DFT results

| Formula | Space group | Theory | Bulk elastic modulus [GPa] | measured |
|---|---|---|---|---|
| scheelite-type calcium molybdate | - | PET-OMAD-S (machine-learned potential) | 81 | bulk modulus 81.5 GPa (powellite (scheelite type), K' fixed at 4, high-pressure X-ray diffraction) |
| LaY₂O₄I | P4/mmm, tetragonal | DFT (PBEsol) | 64 | - |
| La4Se3O | Pm-3m | DFT (PBEsol) | 84 | - |
| Ag-Ga compound AgGa₇ | Fm3̄m, cubic | DFT (PBEsol) | 65 | - |
| cesium rubidium sodium phosphide Cs₃RbNa₂P₂ | P3m1, trigonal | SevenNet-l3i5 (machine-learned potential) | 15 | - |
| SnGeSi2O8 | P2/m | DFT (PBEsol) | 252 | - |
| Y-Zn-Ni compound YZn₃Ni₂ | Cmmm, orthorhombic | DFT (PBEsol) | 121 | - |
| Sn2PtS6 | P-3m1 | rev-vdW-DF2 | 42 | - |
| half-Heusler TaIrGe | - | PET-OMat-S (machine-learned potential) | 203 | - |
| cesium rubidium oxide CsRbO | F4̄3m, cubic | DFT (PBEsol) | 26 | - |
| V-Fe compound V₂Fe | Fddd, orthorhombic | DFT (PBEsol) | 229 | - |
| K2YRuO6 | Fm-3m | DFT (PBEsol) | 130 | - |
| Al-Pt-Pd compound Al₂PtPd | P4/mmm, tetragonal | HSE06 hybrid DFT | 182 | - |
| Rh-Cu-In-Sn compound Rh₃Cu₆InSn₂ | C2/m, monoclinic | MACE-MPA-0 (machine-learned potential) | 147 | - |
| Y3PS2 | Immm | HSE06 hybrid DFT | 96 | - |
| hafnium platinum tin sulfide HfPtSn₂S₈ | C2/m, monoclinic | MACE-MPA-0 (machine-learned potential) | 41 | - |